Formula & Symmetry & System & Functional & Remark & Result & experiment \\
\hline
monoclinic Ag-Sn compound Ag$_4$Sn & C2/m, monoclinic & - & GAM & doubtful & DOS within ~0.2 eV of E$_F$ 0.279 states/eV per atom & - \\
hexagonal Sr-Ag-Zn compound SrAgZn & P$\bar{6}$2m, hexagonal & - & r2SCAN+SOC & - & DOS within ~0.2 eV of E$_F$ 0.650 states/eV per atom & - \\
monoclinic FeS$_2$Se$_2$W & C2/m, monoclinic & on the lattice of SnWS2Se2 & HLE17 & - & DOS within ~0.2 eV of E$_F$ 0.698 states/eV per atom; largest local magnetic moment (spin contribution) 3.409 Bohr magnetons & - \\
tetragonal Hf-Pd compound HfPd & P4/nmm, tetragonal & -3% biaxial strain in the (110) plane & optB88-vdW & - & DOS within ~0.2 eV of E$_F$ 0.775 states/eV per atom; average Fermi velocity 3.001 10⁵ m/s & - \\
rhombohedral BGa$_2$InSb$_4$ & R3m, rhombohedral & at 4 GPa & HISS & - & DOS within ~0.2 eV of E$_F$ 0.026 states/eV per atom & - \\
Sc3Au2Si4 & C2/m & - & MVS & - & DOS within ~0.2 eV of E$_F$ 0.372 states/eV per atom & - \\
rutile WO2 & P42/mnm & - & PBEsol & - & DOS within ~0.2 eV of E$_F$ 0.266 states/eV per atom; isotropic shear modulus μ (Hill approximation) 157.0 GPa; E$_{VRH}$ 403.7 GPa; second-order elastic constant C$_{11}$ 456.5 GPa; second-order elastic constant C$_{12}$ 348.5 GPa; second-order elastic constant C$_{13}$ 170.6 GPa & - \\
tetragonal Sr-Ir-Pt-In compound Sr$_2$IrPt$_3$In$_4$ & P$\bar{4}$m2, tetragonal & - & vdW-DF-C09 & - & DOS within ~0.2 eV of E$_F$ 0.447 states/eV per atom & - \\
tetragonal Mn-Pd compound MnPd & P4/mmm, tetragonal & +3% biaxial strain in the (001) plane & PBEsol & not the ground state & DOS within ~0.2 eV of E$_F$ 0.539 states/eV per atom; average Fermi velocity 5.454 10⁵ m/s; spin polarization near the Fermi level -45.24 %; largest local magnetic moment (spin contribution) 3.965 Bohr magnetons; ΔE vs. the undeformed cell 1.033 meV per atom; mean in-plane stress (negative in compression) -0.233 GPa & unstrained MnPd (CuAuI type, P4/mmm): ordered moment = 4.4 μB (for Mn, 298 K, neutron diffraction) \\
cubic Yb-Pd compound YbPd$_2$ & Fd$\bar{3}$m, cubic & - & r²SCAN & doubtful: two programs disagree under PBEsol & DOS within ~0.2 eV of E$_F$ 0.561 states/eV per atom & - \\
Sc5HfMn4 & P4/mmm & - & HSE06 & - & DOS within ~0.2 eV of E$_F$ 0.718 states/eV per atom; spin polarization near the Fermi level -15.25 %; largest local magnetic moment (spin contribution) 4.436 Bohr magnetons & - \\
MoRuIrO6 & P3m1 & -3.6% biaxial strain in the (0001) plane & PBEsol & - & DOS within ~0.2 eV of E$_F$ 0.381 states/eV per atom; spin polarization near the Fermi level 10.30 %; largest local magnetic moment (spin contribution) 0.868 Bohr magnetons; ΔE vs. the undeformed cell 2.678 meV per atom; mean in-plane stress (negative in compression) 4.211 GPa & - \\
orthorhombic Pt-Zn compound PtZn & Pmmn, orthorhombic & - & WC & - & DOS within ~0.2 eV of E$_F$ 0.323 states/eV per atom; average Fermi velocity 7.986 10⁵ m/s & - \\
trigonal PSb$_2$Y$_3$ & P$\bar{3}$m1, trigonal & +1.5% biaxial strain in the (0001) plane & PBEsol & - & DOS within ~0.2 eV of E$_F$ 0.172 states/eV per atom; ΔE vs. the undeformed cell 3.767 meV per atom; mean in-plane stress (negative in compression) 1.562 GPa & - \\
cubic Ti-Mn-Ga compound TiMn$_2$Ga & Fm$\bar{3}$m, cubic & on the lattice of TiRu2Ga & PBEsol & doubtful & DOS within ~0.2 eV of E$_F$ 0.614 states/eV per atom; average Fermi velocity 1.831 10⁵ m/s; spin polarization near the Fermi level -69.79 %; isotropic shear modulus μ (Hill approximation) 65.87 GPa; E$_{VRH}$ 165.5 GPa; second-order elastic constant C$_{11}$ 177.1 GPa & - \\
tetragonal Sb$_4$Sc$_5$Se & I4/m, tetragonal & +0.75% uniaxial strain along [100] & LDA & - & DOS within ~0.2 eV of E$_F$ 0.294 states/eV per atom & - \\
Mo4CrMn3 & P4/mmm & - & vdW-DF-C09 & - & DOS within ~0.2 eV of E$_F$ 1.271 states/eV per atom; largest local magnetic moment (spin contribution) 0.004 Bohr magnetons & - \\
trigonal Mo-Co-Ni compound Mo$_4$Co$_3$Ni$_3$ & P3m1, trigonal & - & r²SCAN & - & DOS within ~0.2 eV of E$_F$ 0.875 states/eV per atom; spin polarization near the Fermi level -31.91 %; largest local magnetic moment (spin contribution) 2.001 Bohr magnetons & - \\
trigonal manganese iridium germanide (Mn$_2$Ir$_3$Ge) & P$\bar{3}$m1, trigonal & at 6 GPa & PBEsol & - & DOS within ~0.2 eV of E$_F$ 0.435 states/eV per atom; isotropic shear modulus μ (Hill approximation) 102.8 GPa; E$_{VRH}$ 274.2 GPa; second-order elastic constant C$_{11}$ 441.5 GPa; second-order elastic constant C$_{12}$ 212.1 GPa; second-order elastic constant C$_{13}$ 170.8 GPa & - \\
NbC & P-6m2 & -0.8% uniaxial strain along [0001] & SCAN & - & DOS within ~0.2 eV of E$_F$ 0.794 states/eV per atom; average Fermi velocity 3.676 10⁵ m/s & - \\
CuGe2 & C2/m & - & PBEsol & - & DOS within ~0.2 eV of E$_F$ 0.369 states/eV per atom & - \\
tetragonal Ti-Au compound Ti$_3$Au$_5$ & P4/mmm, tetragonal & +2.25% shear strain between [001] and [100] & PBEsol & doubtful: the run may have ended in a false, metastable or unconverged electronic or spin state & DOS within ~0.2 eV of E$_F$ 0.925 states/eV per atom; largest local magnetic moment (spin contribution) 0.003 Bohr magnetons & - \\
tetragonal strontium iridium germanide (SrIrGe$_3$) & I4mm, tetragonal & +1.5% uniaxial strain along [110] & r²SCAN & - & DOS within ~0.2 eV of E$_F$ 0.324 states/eV per atom; ΔE vs. the undeformed cell 1.426 meV per atom; longitudinal stress in uniaxial tension (+) or compression (−) 1.543 GPa & - \\
β′-RuTa & - & at 4 GPa & LAK & - & DOS within ~0.2 eV of E$_F$ 0.885 states/eV per atom; average Fermi velocity 5.061 10⁵ m/s & - \\
monoclinic nickel silicide (Ni$_3$Si$_4$) & C2/m, monoclinic & - & SG4 & - & DOS within ~0.2 eV of E$_F$ 0.332 states/eV per atom & - \\
YGa & Cmcm & +2% uniaxial strain along [100] & BEEF-vdW & - & DOS within ~0.2 eV of E$_F$ 0.829 states/eV per atom; average Fermi velocity 2.962 10⁵ m/s & - \\
In2S2Te & R3m & - & r2SCAN+D3(BJ) & - & DOS within ~0.2 eV of E$_F$ 0.231 states/eV per atom & - \\
trigonal Co-Pt compound Co$_3$Pt$_2$ & P$\bar{3}$m1, trigonal & - & WC & - & DOS within ~0.2 eV of E$_F$ 0.964 states/eV per atom; spin polarization near the Fermi level -37.23 %; largest local magnetic moment (spin contribution) 1.865 Bohr magnetons & - \\
1T-MoS2 & P-3m1 & at 4 GPa & r2SCAN+D3(BJ) & - & DOS within ~0.2 eV of E$_F$ 0.382 states/eV per atom; average Fermi velocity 4.226 10⁵ m/s & - \\
A15 AuV$_3$ & - & +1% uniaxial strain along [001] & r²SCAN & - & DOS within ~0.2 eV of E$_F$ 1.601 states/eV per atom; ΔE vs. the undeformed cell 1.384 meV per atom; longitudinal stress in uniaxial tension (+) or compression (−) 3.279 GPa & - \\
tetragonal Ag-Cu-In compound AgCu$_3$In$_3$ & I4mm, tetragonal & - & MS-PBEl & - & DOS within ~0.2 eV of E$_F$ 0.336 states/eV per atom & - \\
orthorhombic GeLa$_6$Pb$_2$ & Amm2, orthorhombic & on the lattice of La6GeSb2 & r²SCAN & - & DOS within ~0.2 eV of E$_F$ 0.810 states/eV per atom & - \\